DFT results

Crystal & Space group & Case & Theory & Volume [Å³/atom] \\
\hline
tetragonal YSc2N3 & P4/mmm & (100) in-plane biaxial strain of -0.75% & DFT (LDA) & 11.9 \\
rhombohedral MgZnNBr & R3m & at a pressure of 0.5 GPa & RPBE+D3 & 15.5 \\